At the PBEsol ΔSCF on r²SCAN+rVV10 geometries level, a C atom (in C4H12N, which has no bond to the surface; bonded to 3 H and C; 2.6 Å above the adsorbate-free surface's top heavy atom) of reacted HNEt2 (turned into C4H12N (with H from the slab, with no bond to the surface)) on SiO$_2$ (amorphous, 4.1 surface OH per nm²) (coverage 0.69 per nm²) (remark: its lab check passed, but had no case like this; one small patch, and a learned potential made the glass; the surface is metastable, as it has a lower form; other products may be lower) shows a C 1s binding energy (referenced to the vacuum level of the adsorbate-free surface, calibrated to one measured line) of 291.28 eV.

According to PBEsol ΔSCF on r²SCAN+rVV10 geometries, a C atom (bonded to 3 H and O) of intact adsorbed SiMe3(OMe) on bare α-Al2O3(0001) (coverage 0.73 per nm²) (remark: its lab check passed, but had no case like this; at best metastable, as a reacted form is lower) has a C 1s binding energy (referenced to the vacuum level of the adsorbate-free surface, calibrated to one measured line) of 292.09 eV.

According to r²SCAN ΔSCF on r²SCAN+rVV10 geometries, a C atom (bonded to H and 2 C) of intact adsorbed hexafluoroacetylacetone (enol) on bare Si(100), with buckled dimers (p(2×2)) (coverage 0.85 per nm²) (remark: its lab check passed, but had no case like this; less sure, as electrons probably drifted into a level that the hole pulls down) has a C 1s binding energy (referenced to the vacuum level of the adsorbate-free surface, calibrated to one measured line) of 289.71 eV.

At the HSE06 ΔSCF on r²SCAN+rVV10 geometries level, a C atom (bonded to 2 H, C and Zn, and to Hf of the surface) of intact adsorbed ZnEt2 on bare monoclinic HfO2(-111) (coverage 0.76 per nm²) (remark: its lab check passed, but had no case like this) shows a C 1s binding energy (referenced to the vacuum level of the adsorbate-free surface, calibrated to one measured line) of 288.69 eV.

According to PBEsol ΔSCF on r²SCAN+rVV10 geometries, a C atom (in C2H5S; bonded to 3 H and C) of reacted EtSH (split into C2H5S (on La) and H (on O)) on hydroxyl-covered hexagonal La$_2$O$_3$(0001) bearing 10.0 OH groups per square nanometer (coverage 0.83 per nm²) (remark: its lab check passed, but had no case like this; one of several forms of this termination; the surface is metastable, as it has a lower form; other products may be lower; a little less sure, as it converged slowly) has a C 1s binding energy (referenced to the vacuum level of the adsorbate-free surface, calibrated to one measured line) of 288.77 eV.

According to PBEsol ΔSCF on r²SCAN+rVV10 geometries, a C atom (in C6H5S; bonded to H and 2 C, and to Ru of the surface; C-C 1.44 Å, C-surface Ru 2.18 Å; one of 2 alike) of reacted PhSH (split into C6H5S (on Ru) and H (on Ru)) on bare Ru(0001) (coverage 0.99 per nm²) (remark: its lab check passed, but had no case like this; other products may be lower) has a binding energy of the C 1s photoemission line (zero at the Fermi level, calibrated using one measured line) of 284.29 eV.

According to r²SCAN ΔSCF on r²SCAN+rVV10 geometries, a C atom (in C4H10AlO; bonded to H, O and 2 C) of the adsorbed product of the step N-H* + AlMe2(OiPr) → N-AlMe(OiPr)* + CH4 on β-Si$_3$N$_4$(0001) slab terminated by 6.0 NH$_2$ and 6.0 NH per square nanometer of surface (coverage 0.67 per nm²) (remark: its lab check passed, but had no case like this; the product may have lower forms) has a C 1s binding energy (referenced to the vacuum level of the adsorbate-free surface, calibrated to one measured line) of 290.22 eV.

According to r²SCAN ΔSCF on r²SCAN+rVV10 geometries, a C atom (in C6H13S; bonded to 2 H and 2 C; C-C 1.52 to 1.53 Å) of reacted HexSH (split into C6H13S (on Mo) and H (on Mo)) on O-covered Mo(110) (0.50 ML, threefold sites, 2×1) (coverage 0.89 per nm²) (remark: its lab check passed, but had no case like this; other products may be lower) has a binding energy of the C 1s photoemission line (zero at the Fermi level, calibrated using one measured line) of 284.96 eV.